Computed values

WMoSe4 [P-6m2], holes by r²SCAN with spin–orbit coupling (remark: The undoped crystal's own electrons and holes change the coefficient by 10 μV/K or more up to 10¹⁸ per cm³ at 900 K, and the second set's often at heavier doping and lower temperature too. Those values hang on the gap, and on giving electrons and holes the same relaxation time. r2SCAN usually makes a gap too narrow. HSE06 gives these bands a gap of 1.30 eV) → thermopower at 900 K for a doping level of 1e+18 cm⁻³ 410 uV/K, thermopower at 900 K for a doping level of 1e+19 cm⁻³ 453 uV/K, thermopower at 900 K for a doping level of 1e+20 cm⁻³ 262 uV/K, thermopower at 900 K for a doping level of 1e+21 cm⁻³ 103 uV/K
Sr2InF7 [P21/c], electrons by HSE06 with spin–orbit coupling → thermopower at 900 K for a doping level of 1e+18 cm⁻³ -567 uV/K, thermopower at 900 K for a doping level of 1e+19 cm⁻³ -370 uV/K, thermopower at 900 K for a doping level of 1e+20 cm⁻³ -184 uV/K
Ba2ZnTeO6 [R-3m], holes by HSE06 with spin–orbit coupling → thermopower at 900 K for a doping level of 1e+18 cm⁻³ 813 uV/K, thermopower at 900 K for a doping level of 1e+19 cm⁻³ 614 uV/K, thermopower at 900 K for a doping level of 1e+20 cm⁻³ 416 uV/K, thermopower at 900 K for a doping level of 1e+21 cm⁻³ 217 uV/K
BiMgO3 [P21/c], electrons by r²SCAN with spin–orbit coupling → thermopower at 900 K for a doping level of 1e+18 cm⁻³ -746 uV/K, thermopower at 900 K for a doping level of 1e+19 cm⁻³ -549 uV/K, thermopower at 900 K for a doping level of 1e+20 cm⁻³ -355 uV/K, thermopower at 900 K for a doping level of 1e+21 cm⁻³ -183 uV/K
TiBi₃Ag₃S₈ [R3̄m, #166], holes by r²SCAN with spin–orbit coupling (remark: The undoped crystal's own electrons and holes change the coefficient by 10 μV/K or more up to 10¹⁸ per cm³ at 600 K and up to 10¹⁹ at 900 K, and the second set's often at heavier doping and lower temperature too. Those values hang on the gap, and on giving electrons and holes the same relaxation time. r2SCAN usually makes a gap too narrow. HSE06 gives these bands a gap of 0.89 eV) → thermopower at 900 K for a doping level of 1e+18 cm⁻³ 276 uV/K, thermopower at 900 K for a doping level of 1e+19 cm⁻³ 298 uV/K, thermopower at 900 K for a doping level of 1e+20 cm⁻³ 235 uV/K, thermopower at 900 K for a doping level of 1e+21 cm⁻³ 101 uV/K
potassium dithiomolybdate [C2/c, #15], free carriers (electrons) by r²SCAN with spin–orbit coupling → thermopower at 900 K for a doping level of 1e+18 cm⁻³ -717 uV/K, thermopower at 900 K for a doping level of 1e+19 cm⁻³ -519 uV/K, thermopower at 900 K for a doping level of 1e+20 cm⁻³ -320 uV/K, thermopower at 900 K for a doping level of 1e+21 cm⁻³ -122 uV/K
hexagonal rhodium monoboride, free carriers (electrons) by r²SCAN with spin–orbit coupling (remark: The undoped crystal's own electrons and holes change the coefficient by 10 μV/K or more up to 10²¹ per cm³ at 300 K, up to 10²¹ at 600 K and up to 10²¹ at 900 K, and the second set's often at heavier doping and lower temperature too. Those values hang on the overlap, and on giving electrons and holes the same relaxation time. r2SCAN can close a real gap. HSE06 gives these bands no gap) → thermopower at 900 K for a doping level of 1e+18 cm⁻³ 0 uV/K, thermopower at 900 K for a doping level of 1e+19 cm⁻³ 0 uV/K, thermopower at 900 K for a doping level of 1e+20 cm⁻³ 0 uV/K, thermopower at 900 K for a doping level of 1e+21 cm⁻³ 0 uV/K
Ba3(PSe4)(PO4) [P-1], holes by HSE06 with spin–orbit coupling → thermopower at 900 K for a doping level of 1e+18 cm⁻³ 621 uV/K, thermopower at 900 K for a doping level of 1e+19 cm⁻³ 423 uV/K, thermopower at 900 K for a doping level of 1e+20 cm⁻³ 228 uV/K, thermopower at 900 K for a doping level of 1e+21 cm⁻³ 71 uV/K
ordered Sr₀.₈Ca₀.₂Te [I4/mmm, #139], free carriers (electrons) by HSE06 with spin–orbit coupling → thermopower at 900 K for a doping level of 1e+18 cm⁻³ -616 uV/K, thermopower at 900 K for a doping level of 1e+19 cm⁻³ -418 uV/K, thermopower at 900 K for a doping level of 1e+20 cm⁻³ -226 uV/K, thermopower at 900 K for a doping level of 1e+21 cm⁻³ -74 uV/K
NbLa₃O₇ [Pnma, #62], holes by r²SCAN with spin–orbit coupling → thermopower at 900 K for a doping level of 1e+18 cm⁻³ 765 uV/K, thermopower at 900 K for a doping level of 1e+19 cm⁻³ 566 uV/K, thermopower at 900 K for a doping level of 1e+20 cm⁻³ 368 uV/K, thermopower at 900 K for a doping level of 1e+21 cm⁻³ 172 uV/K
C₄H₉NaO₇ [P1̄, #2], holes by r²SCAN with spin–orbit coupling (remark: The holes are so heavy that they may hop rather than move in bands, which the calculation assumes) → thermopower at 900 K for a doping level of 1e+18 cm⁻³ 904 uV/K, thermopower at 900 K for a doping level of 1e+19 cm⁻³ 706 uV/K, thermopower at 900 K for a doping level of 1e+20 cm⁻³ 508 uV/K, thermopower at 900 K for a doping level of 1e+21 cm⁻³ 312 uV/K
monoclinic cobalt diantimonide [P2₁/c, #14], holes by HSE06 with spin–orbit coupling → thermopower at 900 K for a doping level of 1e+18 cm⁻³ 4 uV/K, thermopower at 900 K for a doping level of 1e+19 cm⁻³ 5 uV/K, thermopower at 900 K for a doping level of 1e+20 cm⁻³ 16 uV/K, thermopower at 900 K for a doping level of 1e+21 cm⁻³ 60 uV/K